Simulation summary

Task: estimate the r²SCAN with HSE06 band edges result for a praseodymium atom occupying a rubidium lattice site in rubidium molybdenyl iodate (space group Pna2₁, No. 33) (remark: further charges may be stable).
Answer: N_unpaired (excluding 4f, q = +2) 0.00 and N_unpaired (excluding 4f, q = +1) 1

Q: What does DD-RSH-CAM give for interstitial H in In2AsP (space group P-4m2)?
A: The (+1/0) defect level above the top of the valence band is 0.93 eV and the (+1/0) defect level below the bottom of the conduction band is 0.00 eV.

Q: What does r2SCAN give for an ordered Ga₀.₅Al₀.₅N(102) slab (space group I4̄2d, No. 122) (outermost layer GaAlN₂, subsurface GaAlN₂, from the bulk band edges)?
A: The electron affinity χ is 2.82 eV.

Task: estimate the HSE06 result for the (001) surface of AgCuAl2Se4 (space group I-42m) (ending in Cu (out of AgCu) over 2 Se, from the bulk band edges).
Answer: IP 5.44 eV

Task: estimate the HSE06 result for a magnesium atom occupying an aluminum lattice site paired with a magnesium atom occupying an aluminum lattice site in corundum (aluminum oxide).
Answer: defect magnetic moment μ in the q = 0 state 2 Bohr magnetons, defect magnetic moment μ in the q = -1 state 1 Bohr magnetons and defect magnetic moment μ in the q = -2 state 0 Bohr magnetons

Q: What does r²SCAN+rVV10 give for an ordered InSb₀.₅As₀.₅(001) slab (space group I4̄2d, No. 122) (outermost layer a half-occupied layer of In, subsurface SbAs)?
A: The out-of-plane displacement of outer indium atoms (positive away from the slab centre) is -1.30 Å.

Task: estimate the HSE06 result for a boron atom occupying a silicon lattice site paired with a carbon atom occupying a silicon lattice site in β-silicon nitride (space group P6₃/m, No. 176).
Answer: (+1/0) defect level above the top of the valence band 0.59 eV, (+1/0) defect level below the bottom of the conduction band 5.18 eV, (0/-1) defect level above the top of the valence band 1.41 eV, (0/-1) defect level below the bottom of the conduction band 4.37 eV, (-1/-2) defect level above the top of the valence band 4.43 eV and (-1/-2) defect level below the bottom of the conduction band 1.35 eV

Task: estimate the r2SCAN result for a neutral niobium vacancy defect in lithium niobite (space group P6₃/mmc, No. 194) (Nb-rich).
Answer: ΔEf 3.79 eV

Task: estimate the r²SCAN with HSE06 band edges result for an interstitial hydrogen atom in ordered Hg₀.₅Zn₀.₅S (space group Cm, No. 8) (in the growth that favours it most).
Answer: energy of formation for net charge +1 with the electron chemical potential at the VBM 0.17 eV, energy of formation for net charge 0 with the electron chemical potential at the VBM 1.69 eV and energy of formation for net charge -1 with the electron chemical potential at the VBM 3.94 eV

Task: estimate the HSE06 result for an yttrium vacancy defect paired with an interstitial hydrogen atom in cubic yttria (remark: the host may rearrange around v_Y–H_i(+2); the host may rearrange around v_Y–H_i(+1)).
Answer: (+2/+1) defect level above the top of the valence band 0.68 eV and (+2/+1) defect level below the bottom of the conduction band 4.98 eV

Task: estimate the RPA+ on HSE06's orbitals result for tin vacancy migration in rutile tin dioxide (4- charge state) (remark: In 72 sites r2SCAN's value is 2.70 eV, so it may not be converged with the cell's size; r2SCAN's value in the smaller cell, where this and the later corrections are taken, differs from the larger cell's by 0.26 eV; not checked against measurements).
Answer: E_mig for a single NN jump of 3.20 Å 2.46 eV

Task: estimate the r²SCAN on a learned potential's paths result for gallium vacancy migration in TbGa₂ (space group P6/mmm, No. 191) (path: the easiest that leads in all three directions).
Answer: migration barrier Em for 3D percolation 1.55 eV

Q: What does PBE0 give for La on Hf's site next to Zr on Hf's site in monoclinic HfO2 (space group P21/c) (remark: the host may rearrange around La_Hf(+2))?
A: The Eb ((La_{Hf}-Zr_{Hf})⁺² from La_{Hf}⁺² + Zr_{Hf}⁰, energy cost of separating the pair) is -0.02 eV.

Task: estimate the r²SCAN+rVV10 with HSE06 band edges result for an antimony-on-aluminum antisite defect in InAl₂Sb₃ (space group Cc, No. 9) (site 4a at 0.0 0.42 1.0).
Answer: unpaired-electron count n_unp at a net charge of +2 0.00, unpaired-electron count n_unp at a net charge of +1 1, unpaired-electron count n_unp at a net charge of 0 0.00, unpaired-electron count n_unp at a net charge of -1 1 and unpaired-electron count n_unp at a net charge of -2 0.00

Q: What does r2SCAN give for an yttrium platinum borocarbide(001) slab (space group I4/mmm, No. 139) (outermost layer a half-occupied layer of Pt, subsurface B)?
A: The E_vac − EF is 4.41 eV.

Task: estimate the HSE06 result for a hydrogen self-interstitial in BaHI₃O₉ (space group P2₁/c, No. 14).
Answer: (+1/-1) defect level above the top of the valence band 2.96 eV and (+1/-1) defect level below the bottom of the conduction band 1.78 eV